First-principles data

C10H8Cl2AgI2N2 [P-1], -2.4% biaxial strain in the (001) plane | r2SCAN+D3(BJ) | electronic density of states near the Fermi level (within about 0.4 eV): 0.110 states/eV per atom | energy relative to the unstrained structure: 1.270 meV/atom | mean in-plane stress (negative in compression): -0.697 GPa
Zr2V4Mo2Si3Ge [C2] | PET-OMAD-S (machine-learned potential) (remark: without LO-TO splitting) | highest Γ-point phonon frequency: 432 cm⁻¹
BeZn3Se4 [P-43m], +3% uniaxial strain along [001], other dimensions held | PET-MAD-S 1.6 (machine-learned potential) | energy relative to the unstrained structure: 5.634 meV/atom | uniaxial stress (tension positive): 2.758 GPa
TiMoN2 [P-3m1] | PBEsol | ΔEf: -1.20 eV/atom
NiAs-type NbS, -1.5% axial strain in the [11-20] direction | optB88-vdW | electronic density of states near the Fermi level (within about 0.2 eV): 0.701 states/eV per atom | avg. Fermi velocity vF: 4.994 10⁵ m/s | energy relative to the unstrained structure: 1.755 meV/atom | uniaxial stress (tension positive): -2.556 GPa
LaPdAl [P-6m2] | rSCAN | ΔEf: -0.77 eV/atom
Ti4GeN2 [#63], +3% axial strain in the [100] direction | mBEEF | electronic density of states near the Fermi level (within about 0.4 eV): 0.463 states/eV per atom
Ni4CuIn [F-43m] | HSE06 (remark: doubtful: it includes the strain energy of another functional's geometry) | ΔEf: 0.13 eV/atom
VCrIr6 [#123] | LDA+SOC | magnetization M: 0.16 μ_B/atom
RuCu2O2F4 [C2/m], on the lattice of RuAg2O2F4 | SOGGA11-X | absorption edge at α = 10 μm⁻¹: 3.157 eV | power reflection coefficient at 589 nm: 21.26 % | index of refraction at 589 nm: 2.712 | Im(ñ) at 589 nm: 0.000 | index of refraction at 193 nm: 1.579 | Im(ñ) at 193 nm: 0.571
Ca4Ir4Si3Ge [#146] | LDA | mean atomic volume: 20.4 Å³ per atom
InMnI3 [#12] | PBEsol+DMFT | calculated band gap: 3.15 eV
InGaB2As4 [Cm] | PBEsol | Im(ñ) at 193 nm: 2.765
InGaAl3P5 [R3m], +2.4% biaxial strain in the (0001) plane | SCAN | CBM effective mass: 0.17 m₀
UNi2Sn [Fm-3m] | LDA | elastic stiffness c44: 41.45 GPa | Poisson's ratio (Voigt–Reuss–Hill average): 0.364 | polycrystalline longitudinal elastic wave velocity vl: 4.443 km s⁻¹ | shear sound speed (polycrystalline): 2.057 km s⁻¹ | Debye temperature ΘD from the average sound velocity: 274.8 K
NiGeS3 [#162] | PBEsol+DMFT | largest paramagnetic-state d-shell local moment at long times: 0.524 μ_B | instantaneous d-shell moment (maximum over sites): 1.195 μ_B | mass enhancement factor: 1.718